First-principles data

| Formula | Method | Remark | Adsorption energy at the step's foot, from the free atom (negative if bound) [eV] |
|---|---|---|---|
| lone copper adatom at a close-packed step on Cu(100) whose edge has titanium in every second site | DFT-PBEsol | the same calculation in r2SCAN+rVV10 missed its lab check on metal adatoms; the added element's arrangement is assumed | -3.960 |
| a single Mo adatom at a close-packed step, with Ni in every second site of its edge, of Mo(110) | DFT-PBEsol | the same calculation in r2SCAN+rVV10 missed its lab check on metal adatoms; the adatom is metastable, as it's lower once it enters or rearranges the surface; the added element's arrangement is assumed | -6.550 |
| a single Ir adatom at a B step (with a triangular microfacet), with Ta in every second site of its edge, of Ir(111) | RPBE | the same calculation in r2SCAN+rVV10 missed its lab check on metal adatoms; the added element's arrangement is assumed | -5.945 |
| isolated Cu adatom at the A step of stepped Rh(111) (square microfacet) | r2SCAN+rVV10 | this method missed its lab check on metal adatoms; the slab's magnetism may be an artefact | -4.324 |
| single Al adatom at a B-type step on Al(111) | RPBE | the same calculation in r2SCAN+rVV10 missed its lab check on metal adatoms | -2.921 |